formula, space group, case, functional, "Seebeck coefficient (1e+18 cm⁻³ doping, 300 K) [μV/K]", "Seebeck coefficient (1e+19 cm⁻³ doping, 300 K) [μV/K]", "Seebeck coefficient (1e+20 cm⁻³ doping, 300 K) [μV/K]", "Seebeck coefficient (1e+21 cm⁻³ doping, 300 K) [μV/K]"
Cd1 Mg1 Te2, I-42d, holes, HSE06 with spin–orbit coupling, 506, 310, 134, 39
benitoite-type KCaP₃O₉, -, holes, r²SCAN with spin–orbit coupling, 722, 524, 326, 131